Calculated properties

TASK gives C_O + H near the interface of amorphous Al2O3 on amorphous InGa3Zn2O8 (1.0 Å deep in a-InGa3Zn2O8, measured from interface 1) (remark: one site in one model; a metastable level in HSE06; the glass itself may hold the carrier; the passivant doesn't stay bonded at the defect; a nearby site is lower; a lower state of another sort isn't counted; includes a wider rearrangement of the stack; an unsure charge correction; the same calculation in HSE06 missed its lab check) a transition level above valence band of amorphous InGa3Zn2O8 (+4/+3) of 2.55 eV. HSE06 on r2SCAN geometries gives an O atom (bonded to 2 Ga and 1 Zn at 1.82 to 2.08 Å) in gallium zinc oxide (amorphous, 2 Ga per 1 Zn) (defect-free quenched configuration #3) (remark: such values missed their lab check; a learned potential made the glass) a quadrupole coupling C_Q of ¹⁷O of 4.71 MHz. harmonic transition-state theory on RPBE//rev-vdW-DF2 gives the reaction HCOOH* → CHOH* + O* on Mo(321) precovered with 2.7 CH2CHCH2 per nm² (1.11 nm² cell) a log10 of the forward rate constant in s⁻¹ (200 °C) of 10.6, a log10 of the forward rate constant in s⁻¹ (300 °C) of 11.0, a log10 of the forward rate constant in s⁻¹ (400 °C) of 11.3 and a log10 of the backward rate constant in s⁻¹ (300 °C, per site at unit coverages) of 2.7. rev-vdW-DF2 predicts that outward diffusion of H at the ferromagnetic Co(0001) surface (the most weakly bound atom of an adsorbed layer of 10.5 H atoms/nm² (5 per cell), with the others left on the surface, from its most stable site 2.15 to 4.3 Å deep to that up to 2.15 Å deep) (remark: not checked against measurements) has an overall barrier (without zero-point energy) of 0.62 eV, a zero-point correction to the barrier of 0.02 eV and a rate prefactor (300 °C) of 9.3e+12 s⁻¹. r2SCAN gives Zr segregated at the Σ5 (310)[001] symmetric tilt grain boundary in fcc Rh (replacing Rh at the most open boundary site, coverage of one solute atom per 0.91 nm²) (remark: this method missed its lab check) a segregation energy from a substitutional site in bulk Rh (negative if bound) of -0.88 eV. HSE06 on r2SCAN+rVV10 geometries gives Pca2₁ HfO2 with 6.25% Y on cation sites, compensated by vacancies on 1.56% of O sites (biaxially strained (-1%) (001) film, single Hf30Y2O63 SQS, coherent polarization reversal, O-crossing path through Pbcm (cation planes traversed)) a calculated band gap (at the transition state) of 4.87 eV. r2SCAN+rVV10 predicts that an orthorhombic (Pca2_1) Hf0.5Zr0.5O2(001) ferroelectric capacitor with W(110) electrodes at zero bias (8-cation-plane ordered-alloy film, bcc W electrodes strained to the film's in-plane lattice, abrupt monodomain model, P referenced to cubic fluorite, top electrode's interfacial plane replaced by Mo, polarization directed away from the top interface) (remark: not checked against measurements) has a shift of the top interface's electron barrier from the unmodified interface's of 0.07 eV. LAK ΔSCF on r2SCAN geometries gives an In atom (neighbours O at 2.02, 2.03, 2.10 and 2.10 Å; nearest metal Ga at 3.14 Å; 2.27 Å from the defect) at an O vacancy (charge +2; the missing O was bonded to 3 In and 1 Ga; nearest metals In at 2.3 Å, Ga at 2.4 Å, In at 2.5 Å, In at 3.2 Å and Ga at 3.5 Å) in amorphous In-Ga oxide (In:Ga = 2:1) (remark: not checked against measurements; a learned potential made the glass; without the cell's charged background, about 0.2 eV higher per unit of positive charge) a core-level In 3d binding-energy shift (relative to its element's mean in the defect-free film) of 0.66 eV. r2SCAN predicts that a free-standing (10-10) slab, 0.83 nm thick, of Al3Ir in #194 (7 atomic planes, both outermost planes Al, [1-210] transport at 300 K) (remark: not checked against measurements) has a ballistic conductance per width of 3.87 G₀/nm, a ballistic conductance per cross-sectional area of 0.360 ×10¹⁵ S/m², a ratio to the bulk's ballistic conductance per area of 1.53 and a ratio to the bulk's conductivity (at the same constant relaxation time) of 1.90. r2SCAN+rVV10 gives an N atom (bonded to 2 C and Al, and to Ru of the surface; one of 2 alike) of intact adsorbed Al(NMe2)3 on H-covered Ru(0001) (θ = 1 ML, fcc sites) (surface coverage 0.99 nm⁻²) (remark: a bond of the surface opens) a shortest bond length N-C of 1.46 Å, a longest bond length N-C of 1.47 Å, a bond length N-Al of 1.89 Å, a bond length N-Ru (to the surface) of 2.53 Å and a height above the adsorbate-free surface's top heavy atom of 2.6 Å. ωB97X-D3(BJ) predicts that the gas-phase formation of Ni(SiCl3)Cl and HCl from NiCl2 and SiHCl3 by silylation has an activation entropy at 298 K and 1 bar (from separated reactants, triplet path) of -140.1 J/(mol K) and a zero-point contribution to the activation enthalpy (from separated reactants, triplet path) of -6.5 kJ/mol. r2SCAN molecular dynamics predicts that the recoil ejection of CuH from the surface of initially bare Cu(111), then modified (added H: 6.1 per nm²) (kick along the outward normal to the group CuH as a whole with ligands that it shared with its neighbours, which has 9 Cu-Cu, 1 Cu-H and 2 H-Cu bonds to the surface and whose Cu lies 0.94 Å below the highest atom, 0.66 nm² cell at 0 K, one trajectory after a recoil of 5.365 eV) has an angle of its flight from the normal (as the Cu comes clear) of 7 degrees, a kinetic energy of its lateral motion (as the Cu comes clear) of 0.01 eV, a kinetic energy of the slab (as the Cu comes clear) of 0.17 eV and a largest displacement in the slab (as the Cu comes clear) of 0.36 Å.